First-principles data

According to PBEsol, Pt4MoW6Nb [Pm] (under biaxial strain of +2% in the (010) plane) has a volume of 15.9 Å³/atom.